Calculated properties

According to MVS, tin platinum sulfide (SnPtS4) (space group #13) has a conduction-band effective mass of 0.50 mₑ. According to r²SCAN, Mg2CaSrLi2Si2N6 (space group #5) has a conduction-band effective mass of 0.99 mₑ. At the BEEF-vdW level, Mo3WS7Te (space group #156) shows a conduction-band effective mass of 0.45 mₑ. According to r2SCAN+rVV10, C7H7NO3Te (space group #2) has a conduction-band effective mass of 2.74 mₑ. According to mTASK, Sn3Ge2Si7 (space group #156) (remark: doubtful) has a conduction-band effective mass of 0.14 mₑ. According to N12, KTlO (space group C2/m) has a conduction-band effective mass of 0.41 mₑ. At the r²SCAN level, Zn4SiGeO8 (space group #12) shows a conduction-band effective mass of 0.29 mₑ. According to r²SCAN, BaSrSn4O6 (space group Amm2) has a conduction-band effective mass of 0.21 mₑ. At the rVV10 level, hafnium molybdenum selenide (HfMo2Se8) (space group #164) (remark: doubtful: the gap is so narrow that the bands may be inverted) shows a conduction-band effective mass of 0.58 mₑ. According to AK13, ZnSc2GeO5 (space group #156) (remark: doubtful) has a conduction-band effective mass of 0.70 mₑ. At the PBEsol+D3(BJ) level, tin sulfide (SnS2) (space group #227) (under an applied pressure of 1 GPa) shows a conduction-band effective mass of 0.34 mₑ. At the HSE level, magnesium beryllium cadmium sulfide (Mg2BeCd3S6) (space group #156) shows a conduction-band effective mass of 0.26 mₑ.